Ti<sub>3</sub>MoSi<sub>4</sub> in Pmmm; LDA; heat of formation -0.52 eV atom⁻¹